First-principles data

LDA+U run on Na₂Li₂NpO₅ (space group Cm, monoclinic), Pb_Na (site 1 of 2), 1 out of 8 finished: calculated gap between filled and empty levels = 0.994 eV
EV93 run on Pd₃Au₄Bi (space group I4/mmm, tetragonal), Ag_Pd (next to 8 Au and 4 Pd), 1 out of 15 finished: density of states within about 0.4 eV of the Fermi level = 0.419 states/eV per atom